First-principles data

Within r2SCAN meta-GGA, Ca3N (P63/mcm) is found to have a mass density of 1.89 g/cm^3, a signed distance to the hull of all other phases (positive above) of 26 meV/atom, an atomisation energy per atom of 3.41 eV/atom and a DOS(E_F) of 0.46 per eV per atom. Within HSE06+D3, LaMg2I7 (C2/m) is found to have a computed E_gap of 2.59 eV. Within r2SCAN meta-GGA, K2AgAsCl6 (Fm-3m) is found to have an electron band mass of 0.35 m0. CsP2ON3 (Ima2) was studied in r2SCAN meta-GGA, where its mass density equals 4.15 g/cm^3, its signed distance to the hull of all other phases (positive above) equals 52 meV/atom and its atomisation energy per atom equals 4.60 eV/atom. calcium metaniobate (Pbcn) (temperature: 300) was studied in DFT (PBEsol), where its largest principal value of the PBEsol BTE lattice thermal conductivity tensor at 300 K equals 4.91 W m-1 K-1, its directionally averaged isotopically pure lattice thermal conductivity κ_lat at 300 K from the Boltzmann transport equation with the PBEsol functional equals 3.39 W m-1 K-1, its 4ph share of the total scattering rate of heat-carrying phonons in a PBEsol phonon BTE calculation at 300 K equals 9 % and its MFP above which phonons contribute half of κ_L at 300 K from the Boltzmann transport equation with PBEsol equals 14.8 nm. YCdSn (P4/nmm) was studied in r2SCAN meta-GGA, where its formation enthalpy equals -0.54 eV/atom. Within r²SCAN+rVV10, YZrSb (I4/mmm) (remark: the magnetic order is undecided) is found to have a maximum atomic magnetic moment μ_max of 0.08 μB, a spontaneous magnetization of 0.05 T, an unsigned degree of spin polarisation at E_F of 20 % and an energy gain of the FM state over the most stable alternative spin configuration of 1 meV per magnetic atom. LuBi2S4Cl (C2/m) was studied in r²SCAN with spin-orbit coupling, where its valence-band-edge spin splitting calculated with r²SCAN equals 0.000 meV, its α_R (VBM, r2SCAN) equals 0.00 eV Å, its spin splitting at the bottom of the conduction band with the r2SCAN meta-GGA equals 0.000 meV, its r2SCAN Rashba coefficient α_R at the CBM equals 0.00 eV Å and its valence-band-edge valley splitting calculated with r²SCAN equals 0.000 meV. Ca3Mg3CuTl2 (P-62m) was studied in r2SCAN meta-GGA, where its net magnetization equals 0.00 μB per atom. Within r²SCAN+rVV10, LaGaN2 (I-42d) is found to have a net magnetization of 0.00 μB per atom. Within r2SCAN meta-GGA, TiS (P-6m2) is found to have a formation enthalpy of -1.65 eV/atom. When TiS (hexagonal, P63/mmc) is measured, the formation enthalpy is -269 kJ/mol (298 K). ReGa3 (Cmmm) was studied in DFT (PBE), where its minimum plasma energy ħω_p over all directions equals 1.30 eV, its free-carrier plasma frequency along the direction where it is highest equals 1.96 eV, its square root of the Fermi-surface average of v_F² equals 2.23 10⁵ m/s, its electron mean free path–resistivity product λρ_0 equals 47.9 10⁻¹⁶ Ω m², its ρλ figure of merit along the optimum axis equals 32.6 10⁻¹⁶ Ω m² and its highest ρλ among the transport axes equals 63.7 10⁻¹⁶ Ω m².